Calculated properties

According to HSE06 on r²SCAN+rVV10 geometries, LaYbO3 (ilmenite type) (fully relaxed) (remark: not checked against measurements; the ilmenite-type cell's phonons weren't tested) has an energy relative to perovskite of 315.5 meV per formula unit.
According to transition-state theory on optB88-vdW//r²SCAN+rVV10, the reaction HfCp(OMe)3 → Hf(C5H5)(OMe)2* + OMe* (HfCp(OMe)3 = (cyclopentadienyl)trimethoxohafnium) on amorphous TiO2 with 4.1 OH per 100 Å² of surface (at a gas pressure of 10 Pa, in a 1.46 nm² simulation cell) (remark: r2SCAN+rVV10 missed its lab check on sticking probabilities; one patch of a glass that a learned potential made; the saddle may be that of another motion; with estimated vibrations) has a log10 of the forward rate constant from the adsorbed state (s⁻¹) at 250 °C of 8.2.
At the HSE06 level, a Co atom occupying a Ga lattice site (CoGa) in β-Ga2O3 in C2/m, No. 12 (charge +1, spin 1/2, on the Ga site with 6 O at a mean 2.00 Å, about Cs symmetry, nucleus: O with 1 Co at 1.84 Å and 2 Ga at 1.88 Å, 1.84 Å from the atom with the most spin) shows a ¹⁷O A-tensor eigenvalue of smallest magnitude of 4.08 MHz, a ¹⁷O principal hyperfine coupling constant (middle by magnitude) of 12.6 MHz, a ¹⁷O HFC principal value Aii (greatest in magnitude) of -42.5 MHz and a core correction A1c to the ¹⁷O Fermi-contact hyperfine coupling of 9.39 MHz.
At the ωB97X-D3(BJ) level, gaseous LuBr3 (name: lutetium tribromide) shows a zero-point vibrational energy of 0.055 eV.
According to PBEsol + Boltzmann transport with a constant relaxation time, tetragonal WSi2 (structure optimized with r2SCAN) (remark: the same calculation in r2SCAN missed its lab check on Hall coefficients for a constant mean free path) has an initial slope dρ_H/dB of the ordinary Hall resistivity for B ∥ a at 295 K (negative if electron-like) of -7.27 ×10⁻¹⁰ m³/C, an ordinary Hall coefficient R0 in the low-field limit (T = 295 K, H ∥ c, negative for electrons) of 35.6 ×10⁻¹⁰ m³/C and a low-field ordinary Hall constant at 295 K, averaged over field directions (positive if hole-like) of 7.03 ×10⁻¹⁰ m³/C.
According to LC-ωPBE-D3(BJ)/SMD//B3LYP-D4 with no outer waters, the aqueous conversion of [Cu(CH3S)(H2O)2] (distorted T-shaped, singlet, ligand bound by 1 thiol S) to [Cu(CH3S)(H2O)] (linear, singlet, ligand bound by 1 thiol S) (balanced by liquid water; ligand, in any protonation state: methanethiolate) (remark: not checked against measurements) has a change in standard Gibbs free energy at 25 °C of -8.7 kJ mol⁻¹.
At the r²SCAN+rVV10 level, a surface O atom (bonded to 2 La, and to Hf of the adsorbate; 0.9 Å above the adsorbate-free surface's top heavy atom) beside the adsorbed product of the step HfCl4 → HfCl3* + Cl* on hexagonal La2O3 with a bare (0001) surface (adsorbed at an areal density of 0.83/nm²) (remark: the product may have lower forms) shows a shortest O–La bond of 2.54 Å, a max. O-La bond distance of 2.69 Å and an O–Hf(ads) bond length of 1.91 Å.
According to RPBE, a C dangling bond (backed by three C, a C on a Si site of the top layer) near the interface of SiO2 on the polar faces of 4H-SiC (model 4) (0.9 Å into the 4H-SiC from interface 1, the Si face, (0001), of 4H-SiC against SiO2, total charge 0, reaction: C-H + HF → C-F + H2) (remark: one path at one site in one model; an end point may not be fully relaxed; more than one step, with one saddle converged; a lower spin state wasn't relaxed; not checked against measurements) has an E(TS) w.r.t. isolated passivated site (q = 0) + gas-phase HF of 4.76 eV.
According to ωB97M-V//ωB97X-D3(BJ), gaseous SbFCl2 (name: dichlorofluoroantimony) has a Cl 3p character of the vertically ionized orbital of 50 %, a Sb 5p character of the vertically ionized orbital of 20 %, a Sb 5s character of the vertically ionized orbital of 20 %, a F 2p character of the vertically ionized orbital of 7 % and a root-mean-square orbital radius r_rms of the electron removed by vertical ionization of 2.1 Å.
According to optB88-vdW//rev-vdW-DF2, SiI2(ads) → SiI(ads) + I(ads) on TiSi2(111) (C54 phase, Si termination, Si precoverage 17.6 nm⁻²) (slab area 1.36 × 10⁻¹⁴ cm² per cell) (remark: the same calculation in rev-vdW-DF2 missed its lab check on clean surfaces' barriers; the layer has a lower arrangement that the search missed; the surface itself rearranges; the layer rearranges into a lower form than its reference; the search may have missed a lower arrangement of the layer; the clean surface's value is doubtful) has a ΔEa,app (covered − clean), with gas-phase reference states of -0.90 eV.
According to r²SCAN+rVV10, the etch step (*Si)2(*SiCl)SiCl + H2O(g) + H2O(g) → (*Si)2(*SiCl)Si(OH) + HCl(g) + H2O(g) (H2O replacing Cl, with a second H2O as the proton's relay) on Si(100)-(2×1), with one Cl on each dimer atom (1.18 nm² cell) has a change in zero-point energy from the adsorbed reactant to the transition state of -0.08 eV, a ΔE_ZPE of the transition state vs. separated reactants of 0.08 eV, a ΔZPE for co-adsorption of both molecules prior to reaction of 0.16 eV and a zero-point energy correction to the reaction energy from separated reactants to separated products of -0.06 eV.
According to ωB97M-V//ωB97X-D3(BJ), gaseous ReI2 (name: rhenium diiodide) (remark: not checked against measurements) has a vertical ionization energy of 8.66 eV, an adiabatic ionization potential of 8.50 eV and an adiabatic electron affinity Eea of 2.58 eV.
According to RPBE, a Sn atom occupying a Co lattice site (SnCo) in CoSi in P213, No. 198 (remark: not checked against measurements; may not be converged with the cell's size) has a defect formation energy relative to the lowest-energy Sn site at the Co-rich limit where a native defect becomes spontaneous of 4.41 eV, a defect formation energy relative to the lowest-energy Sn site at the Si-rich limit where a native defect becomes spontaneous of 0.96 eV and a relative formation energy of Sn (most stable site = 0) at chemical potentials midway between the two limits of 2.69 eV.
According to HSE06 on r²SCAN geometries, an O atom (bonded to 2 In and 1 Ga; 2.79 Å from the defect) at an O vacancy holding one H (charge +1; as H on metal; the missing O was bonded to 2 In, 1 Ga and 1 Zn; nearest metals In at 2.1 Å, Zn at 2.2 Å, In at 2.2 Å, Ga at 2.5 Å and Zn at 3.0 Å) in amorphous 2:1:1 indium-gallium-zinc oxide (remark: such values missed their lab check; a learned potential made the glass) has an oxygen-17 quadrupolar coupling C_Q of 4.33 MHz.
According to HSE06 on r²SCAN geometries, an O atom (bonded to 1 Ga and 2 Zn at 1.81 to 1.99 Å) in amorphous Ga-Zn-O with Ga:Zn = 1:5 (quenched structure 2, no defects) (remark: such values missed their lab check; a learned potential made the glass) has an oxygen-17 quadrupolar coupling C_Q of 3.60 MHz.
According to r²SCAN+rVV10, the ligand transfer F* + Si(CH3)4 → CH3* + SiF(CH3)3, which hands CH3 to a top Al atom (originally bonded to 5 F) on α-AlF3 (11-20) (periodic surface cell, 1.39 nm² in area) has a C-Al distance of the newly formed bond in the product of 1.93 Å.
At the HSE06 on r²SCAN geometries level, a Zn atom (bonded to 5 O; 3.80 Å from the defect) at an O vacancy (charge 0; the missing O was bonded to 2 In, 1 Ga and 1 Zn; nearest metals Zn at 1.5 Å, Ga at 1.6 Å, In at 2.3 Å, In at 2.6 Å and Zn at 3.8 Å) in low-density a-InGaZnO4 model with ρ = 5.53 g·cm⁻³ (remark: such values missed their lab check; a learned potential made the glass; the sign means little, as η is near 1) shows a C_Q(⁶⁷Zn) of -14.5 MHz.
According to LAK on r²SCAN geometries, an O atom (bonded to 3 In and 1 Ga; 3.51 Å from the defect) at an O vacancy holding one H (charge +1; as H on metal; the missing O was bonded to 1 In and 2 Ga; nearest metals Ga at 2.1 Å, Ga at 2.5 Å, In at 3.1 Å, Ga at 3.2 Å and Ga at 3.6 Å) in amorphous In-Ga oxide (In:Ga = 2:1) (remark: such values missed their lab check; a learned potential made the glass) has an oxygen-17 quadrupolar coupling C_Q of 3.06 MHz.
At the r²SCAN level, the coherent Rh(111)/Ru(0001) interface doped with Cl (Rh site, d = 1.1 Å from interface, 0.75 nm²/solute atom, surface cells 1:1, twist θ = 0°, ε(Ru) = -0.6% and -0.6%) (remark: not checked against measurements; an idealized interface, with no sites tried inside the Ru) shows a segregation energy relative to a substitutional site in bulk Rh (negative = favorable segregation) of 0.26 eV.
According to HSE06, polar orthorhombic (Pca21) ZrO2 with Mn on 3.12% of the cation sites and compensating vacancies on 1.56% of the O sites (stress-free, one quasi-random Zr31MnO63 cell) (remark: not checked against measurements) has a BH of 202 GPa and a Hill-averaged shear modulus of 102 GPa.
According to RPBE + dilute-defect thermodynamics with r²SCAN vibrations, Cu vacancy in Cu2Al3 in P-3m1 (remark: the same calculation in r2SCAN missed its lab check on diffusion in compounds) has a log₁₀ of the thermal-equilibrium defect concentration per lattice site at 400 °C at exact stoichiometry of -1.4, a log10 of the equilibrium defect concentration per lattice site at 400 °C with 0.2 at.% excess Al of -1.4 and a log10 of the equilibrium defect concentration per lattice site at 400 °C with 0.2 at.% excess Cu of -1.5.
According to B2GP-PLYP-D3(BJ)//ωB97X-D3(BJ), the reaction SnF2Br(g) + e⁻ → SnF2⁺(g) + Br(g) + 2e⁻ (remark: not checked against measurements) has a thermochemical threshold at 0 K of 12.14 eV.
According to LC-ωPBE-D3(BJ)/SMD//B3LYP-D4 with no outer waters, the aqueous conversion of [Ru(C7H3NO4)(H2O)3]⁺ (distorted octahedral, doublet, ligand bound by 2 carboxyl O and 1 ring N) to [Ru(C7H4NO4)(OH)(H2O)3]⁺ (octahedral, doublet, ligand bound by 1 carboxyl O and 1 ring N, protonated at carboxyl O) (balanced by liquid water; ligand, in any protonation state: dipicolinate) (remark: not checked against measurements) has a change in standard Gibbs free energy at 25 °C of 37.0 kJ mol⁻¹.
According to transition-state theory on r²SCAN+rVV10, the reaction HfCl4 → HfCl3* + Cl* at a full inhibitor layer of 1,2,4-triazole (bound by triazole → C2H3N3*; 3.8 per nm²) on clean Ru(0001) (at a gas pressure of 10 Pa, in a 1.57 nm² simulation cell) (remark: not checked against measurements; an unconfirmed saddle; the inhibitors move aside, over an unknown barrier; with estimated vibrations) has an Ea(from adsorbed state, 250 °C) in the Arrhenius rate law of 0.89 eV, a log10 of the forward prefactor in s⁻¹ at 250 °C, with the adsorbed state as the initial state of 13.1, a log10 of the forward rate constant from the adsorbed state (s⁻¹) at 250 °C of 4.5, a log10 of the reverse rate constant in s⁻¹ at 250 °C of 7.1 and a log₁₀ of the forward reaction rate per surface site (s⁻¹) at 250 °C, back reaction ignored of 4.0.